Calculated properties

Task: estimate the r2SCAN result for InAs (F-43m) with Pb on 6.25% of the In sites (1.1×10²¹ cm⁻³) (periodic array of neutral dopants, at the undoped r2SCAN+rVV10 lattice, no spin-orbit coupling) (remark: not checked against measurements; the doped cell's gap is inverted; its carriers are neither clearly free nor bound).
Answer: Pb character of the CBM 6.1 % and Ec(minority spin) − Ec(majority spin) 0.061 eV